DFT results

r²SCAN predicts that GePb4S4Se [R3m, No. 160] has a volumetric mass density of 7.100 g cm⁻³, a mean nearest-neighbor separation of 2.868 Å, a length of lattice vector a of 4.164 Å, a cell length c of 51.81 Å and an average nearest-neighbor distance at the 6-coordinate Pb site of 2.996 Å.